[DFT (PBEsol)] Ta3In (space group Cmmm) (remark: without LO-TO splitting): highest-frequency Γ mode without LO–TO splitting = 176 cm⁻¹
[HSE06 hybrid DFT] CuPd2Sn (space group No. 225): formation energy from the elements = -0.58 eV per atom
[HSE06 hybrid DFT] RhSn2 (space group No. 140), +2% (001) biaxial strain, out-of-plane dimension fixed: density of states within about 0.2 eV of the Fermi energy = 0.302 states/eV per atom, energy relative to the unstrained structure = 14.28 meV/atom, average in-plane stress (σxx + σyy)/2 (tensile > 0) = 5.549 GPa
[DFT-LDA] SnGeSi2O8 (space group No. 71): theoretical band gap = 2.60 eV
[MS1] V4Pt (space group No. 166): density of states within about 0.2 eV of the Fermi energy = 0.949 states/eV per atom
[r2SCAN meta-GGA] Ga3AlP2Sb2 (space group No. 35), using the Ga3AlP2As2 cell parameters: mean nearest-neighbour (NN) spacing = 2.363 Å, avg. NN distance at the Sb site (4 neighbors) = 2.507 Å
[r2SCAN meta-GGA] YSeF (space group No. 187): a = 3.975 Å, cell length c = 4.004 Å, theoretical density = 5.665 g/cm^3, mean nearest-neighbour (NN) spacing = 2.545 Å
[DFT (PBEsol)] Rb4PdPtSe4 (space group No. 12) (remark: doubtful): average high-frequency dielectric constant = 6.295, polarization-averaged long-wavelength refractive index = 2.509